DFT results

reaction H2O2 + SiH(GeH3)3 → H2O + SiH(GeH3)2(OGeH3) in aqueous solution, un-ionized molecules at 1 M in pure water, without explicit solvation
functional: ωB97M-V/SMD//B3LYP-D4
remark: checked against only a few measurements
Gibbs free energy of reaction at 25 °C: -408.1 kJ mol⁻¹
electronic reaction energy ΔE: -421.8 kJ mol⁻¹